Calculated properties

LaScZn2 [P4/mmm, #123] by DFT (r2SCAN) => plasma frequency 3.64 eV, Fermi-surface rms average of vF 3.76 ×10⁵ m/s, ρ0 × λ 15.8 ×10⁻¹⁶ Ω m², minimum plasma energy ħω_p 3.01 eV, largest principal value of ωp 3.92 eV, resistivity scaling figure of merit ρλ for the best axis 13.6 ×10⁻¹⁶ Ω m²
Ba2BiInTe5 [Cmc2_1, #36] by r²SCAN+rVV10 => occupied In 5s band center relative to the valence band maximum -5.71 eV, number of electrons in occupied 5p states per In atom 1.8, number of electrons in occupied 5s states per Te atom 1.8, occupied Te 5s band center relative to the valence band maximum -10.10 eV, number of electrons in occupied 5p states per Te atom 4.8, occupied Te 5p band center relative to the valence band maximum -1.57 eV
Ni4Co2PdSe12 [C2/m, #12] by hybrid DFT (HSE06) => theoretical Eg 0.00 eV
RbNa5Be8O11 [P-1, #2] by DFT (r2SCAN) => bulk modulus K 73 GPa
YSn [Cmcm, #63] by DFT (r2SCAN) => D(EF) 0.48 per eV per atom
ordered Ba0.5Ca0.5Ga [Pnma, #62] by DFT (r2SCAN) => average interband contribution to Im(ε) in the 800–2500 nm range 20
CaIr [P6_3/mmc, #194] by DFT (r2SCAN) => average partial charge on calcium by Bader partitioning 1.38 e, average partial charge on iridium by Bader partitioning -1.38 e
PtBi4 [I4_1/a, #88] by r²SCAN+rVV10 => D(EF) 0.46 per eV per atom
C24H20BRb [I-42m] by r²SCAN+rVV10 => me* 3.10 m_0
RuAs3O9 [P-1, #2] by DFT (r2SCAN) => bulk modulus K 21 GPa
Co4NiAl5 [P4/mmm, #123] by DFT (r2SCAN) => maximum ρλ over the transport axes 17.7 ×10⁻¹⁶ Ω m²
V3AuC2 [P6_3/mmc, #194] by DFT (r2SCAN) => number of electrons in occupied 3d states per V atom 3.8, EF-referenced center of mass of the occupied V 3d partial DOS -3.13 eV, number of electrons in occupied 5d states per Au atom 9.6, EF-referenced center of mass of the occupied Au 5d partial DOS -4.93 eV, number of electrons in occupied 2p states per C atom 3.3, EF-referenced center of mass of the occupied C 2p partial DOS -4.82 eV